{"compound": "α-cristobalite SiO2(101) slab with single (Q3) silanols at a coverage of 4.9 nm⁻²", "system": "N atom (in a molecule with no bond to the surface; bonded to 2 H and N; accepting an H bond from O, donating an H bond to O) of intact adsorbed Me2NNH2, adsorbed at a surface density of 0.61 × 10¹⁴ per cm²", "method": "PBEsol ΔSCF on r2SCAN+rVV10 geometries", "remark": "not checked against measurements", "core-level N 1s binding-energy shift (relative to N bonded to 2 H and N in gaseous Me2NNH2) [eV]": 0.82}